Calculated properties

We ran derived from HSE06, and from the Bethe-Salpeter equation (on r2SCAN's bands, from G0W0's gap), with any spin-orbit correction on barium dititanate [C2, No. 5] and found that its lowest bright exciton energy (incl. any SOC shift) is 4.35 eV.

When RbScF4 [Cmcm] is calculated with derived from HSE06, and from the Bethe-Salpeter equation (on r2SCAN's bands, from G0W0's gap), with any spin-orbit correction, the lowest bright exciton energy (incl. any SOC shift) is 8.60 eV.

We ran derived from the Bethe-Salpeter equation (on r2SCAN's bands, from G0W0's gap), with any spin-orbit correction on CaZn2F6 [P-31m, No. 162] and found that its lowest bright exciton energy (incl. any SOC shift) is 7.96 eV.

We ran derived from HSE06, and from the Bethe-Salpeter equation (on r2SCAN's bands, from G0W0's gap), with any spin-orbit correction on NdBrF2 [R-3m, No. 166] and found that its lowest bright exciton energy (incl. any SOC shift) is 6.90 eV.

We ran derived from HSE06, and from the Bethe-Salpeter equation (on r2SCAN's bands, from G0W0's gap), with any spin-orbit correction on Cs2NaScI6 [Fm-3m] and found that its lowest bright exciton energy (incl. any SOC shift) is 3.69 eV.

When Zn2TaN3 [Cmc21, No. 36] is calculated with derived from HSE06, and from the Bethe-Salpeter equation (on r2SCAN's bands, from G0W0's gap), with any spin-orbit correction, the lowest bright exciton energy (incl. any SOC shift) is 3.63 eV.

When Sr2ZnGe2O7 [P-421m, No. 113] is calculated with derived from HSE06, and from the Bethe-Salpeter equation (on r2SCAN's bands, from G0W0's gap), with any spin-orbit correction, the lowest bright exciton energy (incl. any SOC shift) is 5.42 eV.

We ran derived from HSE06, and from the Bethe-Salpeter equation (on r2SCAN's bands, from G0W0's gap), with any spin-orbit correction on perovskite SrBiO3 and found that its lowest bright exciton energy (incl. any SOC shift) is 1.80 eV.